DFT results

gas-phase abstraction Rh(MeCp)(chd) + Br → Rh(cyclo[CH2CHCHCHCHCH])(MeCp) + HBr, chd: 1,3-cyclohexadiene by transition-state theory with Eckart tunneling on r2SCAN-D4//ωB97X-D3(BJ) (remark: not checked against measurements; overstated, as the saddle lies below the reactants) → log10 of the high-pressure-limit rate constant (cm³ molecule⁻¹ s⁻¹) at 100 °C -9.5, log10 of the high-pressure-limit rate constant (cm³ molecule⁻¹ s⁻¹) at 200 °C -9.5, log10 of the high-pressure-limit rate constant (cm³ molecule⁻¹ s⁻¹) at 300 °C -9.5, log10 of the high-pressure-limit rate constant (cm³ molecule⁻¹ s⁻¹) at 400 °C -9.4
gas-phase ligand exchange Cu(dmap)2 + Al(CH3)2Cl → Cu(dmap)Cl + Al(dmap)(CH3)2, dmap: 1-dimethylamino-2-propoxide by transition-state theory with Eckart tunneling on ωB97M-V//ωB97X-D3(BJ) (remark: not checked against measurements; in ωB97M-V at 300 °C it's limited by collisions, so only an upper bound; overstated, as the saddle lies below the reactants; the pair may be trapped as a complex) → log10 of the high-pressure-limit rate constant (cm³ molecule⁻¹ s⁻¹) at 100 °C -9.6, log10 of the high-pressure-limit rate constant (cm³ molecule⁻¹ s⁻¹) at 200 °C -9.5, log10 of the high-pressure-limit rate constant (cm³ molecule⁻¹ s⁻¹) at 300 °C -9.5, log10 of the high-pressure-limit rate constant (cm³ molecule⁻¹ s⁻¹) at 400 °C -9.7
reaction of MoO2Cl2 with CH3SH to form MoO2(CH3S)Cl and HCl in the gas phase by transition-state theory with Eckart tunneling on ωB97M-V//ωB97X-D3(BJ) (remark: this method missed its lab check on rates) → log10 of the high-pressure-limit rate constant (cm³ molecule⁻¹ s⁻¹) at 100 °C -23.0, log10 of the high-pressure-limit rate constant (cm³ molecule⁻¹ s⁻¹) at 200 °C -21.2, log10 of the high-pressure-limit rate constant (cm³ molecule⁻¹ s⁻¹) at 300 °C -20.0, log10 of the high-pressure-limit rate constant (cm³ molecule⁻¹ s⁻¹) at 400 °C -19.1
the gas-phase protolysis SiBr2(OH)2 + H2O → SiBr(OH)3 + HBr by transition-state theory with Eckart tunneling on ωB97M-V//ωB97X-D3(BJ) (remark: this method missed its lab check on rates; part of the path wasn't followed, so the barrier may be higher) → log10 of the high-pressure-limit rate constant (cm³ molecule⁻¹ s⁻¹) at 100 °C -21.5, log10 of the high-pressure-limit rate constant (cm³ molecule⁻¹ s⁻¹) at 200 °C -20.0, log10 of the high-pressure-limit rate constant (cm³ molecule⁻¹ s⁻¹) at 300 °C -19.0, log10 of the high-pressure-limit rate constant (cm³ molecule⁻¹ s⁻¹) at 400 °C -18.3
the gas-phase ligand exchange NbBr5 + SiH(CH3)3 → NbHBr4 + SiBr(CH3)3 by transition-state theory with Eckart tunneling on r2SCAN-D4//ωB97X-D3(BJ) (remark: not checked against measurements) → log10 of the high-pressure-limit rate constant (cm³ molecule⁻¹ s⁻¹) at 100 °C -21.8, log10 of the high-pressure-limit rate constant (cm³ molecule⁻¹ s⁻¹) at 200 °C -20.4, log10 of the high-pressure-limit rate constant (cm³ molecule⁻¹ s⁻¹) at 300 °C -19.5, log10 of the high-pressure-limit rate constant (cm³ molecule⁻¹ s⁻¹) at 400 °C -18.8
abstraction reaction B(CH3)3 + Br → B(CH2)(CH3)2 + HBr in the gas phase by transition-state theory with Eckart tunneling on ωB97M-V//ωB97X-D3(BJ) → log10 of the high-pressure-limit rate constant (cm³ molecule⁻¹ s⁻¹) at 100 °C -17.1, log10 of the high-pressure-limit rate constant (cm³ molecule⁻¹ s⁻¹) at 200 °C -15.9, log10 of the high-pressure-limit rate constant (cm³ molecule⁻¹ s⁻¹) at 300 °C -15.0, log10 of the high-pressure-limit rate constant (cm³ molecule⁻¹ s⁻¹) at 400 °C -14.4
reaction of Al(CH3)Cl2 with HCl to form AlCl3 and CH4 in the gas phase by transition-state theory with Eckart tunneling on ωB97M-V//ωB97X-D3(BJ) (remark: this method missed its lab check on rates) → log10 of the high-pressure-limit rate constant (cm³ molecule⁻¹ s⁻¹) at 100 °C -16.0, log10 of the high-pressure-limit rate constant (cm³ molecule⁻¹ s⁻¹) at 200 °C -15.5, log10 of the high-pressure-limit rate constant (cm³ molecule⁻¹ s⁻¹) at 300 °C -15.1, log10 of the high-pressure-limit rate constant (cm³ molecule⁻¹ s⁻¹) at 400 °C -14.8
gas-phase reaction MoOF4 + SiCl(OSiH3)3 → Mo(OSi(OSiH3)3)ClF4, second reactant: a molecular model of a chloride; surface modeled: silica by transition-state theory with Eckart tunneling on PBE0-D3(BJ)//ωB97X-D3(BJ) (remark: not checked against measurements) → log10 of the high-pressure-limit rate constant (cm³ molecule⁻¹ s⁻¹) at 100 °C -32.4, log10 of the high-pressure-limit rate constant (cm³ molecule⁻¹ s⁻¹) at 200 °C -28.9, log10 of the high-pressure-limit rate constant (cm³ molecule⁻¹ s⁻¹) at 300 °C -26.7, log10 of the high-pressure-limit rate constant (cm³ molecule⁻¹ s⁻¹) at 400 °C -25.0